DFT results

Within harmonic transition-state theory on RPBE//rev-vdW-DF2, the reaction C2H2* → 2 CH* on Rh(100) is found to have a lg(k_fwd/s⁻¹) at 200 °C of 0.3, a lg(k_fwd/s⁻¹) at 300 °C of 2.5, a lg(k_fwd/s⁻¹) at 400 °C of 4.1, a log10 kb (s⁻¹ per site, unit coverages) at 300 °C of -2.5 and a log10 of the reaction probability per gas-surface collision at 300 °C of 0.0.
the reaction IrCp(CO)2* → IrCp(CO)* + CO* on Ir(111) precovered with 3.7 NH per nm² (A = 1.61 nm²) was studied in harmonic transition-state theory on RPBE//rev-vdW-DF2 (remark: an adsorbate's ring lies on the surface, and has nearly left its metal; the layer has a lower arrangement that the search missed; the search may have missed a lower arrangement of the layer; may be too fast, as any rise to the separated fragments isn't counted), where its lg(k_fwd/s⁻¹) at 200 °C equals 8.0, its lg(k_fwd/s⁻¹) at 300 °C equals 8.8 and its lg(k_fwd/s⁻¹) at 400 °C equals 9.5.
SiH(CH3)3* → SiH(CH3)2* + CH3* on Ru(0001) precovered with 11.8 F atoms/nm² (A = 1.02 nm²) was studied in harmonic transition-state theory on optB88-vdW//rev-vdW-DF2 (remark: the same calculation in rev-vdW-DF2 missed its lab check on clean surfaces' barriers; only an estimate, as no saddle converged; may be too fast, as any rise to the separated fragments isn't counted), where its lg(k_fwd/s⁻¹) at 200 °C equals -10.4, its lg(k_fwd/s⁻¹) at 300 °C equals -6.6, its lg(k_fwd/s⁻¹) at 400 °C equals -4.0 and its log10 of the reactive sticking coefficient at 300 °C, neglecting site blocking by the layer equals -15.2.
Within harmonic transition-state theory on optB88-vdW//rev-vdW-DF2, the reaction SiClCH2CHCH2* → CH2CHCH2* + SiCl* on Co/Si-terminated CoSi2(110) (remark: the same calculation in rev-vdW-DF2 missed its lab check on barriers; the surface itself rearranges) is found to have a lg(k_fwd/s⁻¹) at 200 °C of 0.9, a lg(k_fwd/s⁻¹) at 300 °C of 3.1 and a lg(k_fwd/s⁻¹) at 400 °C of 4.6.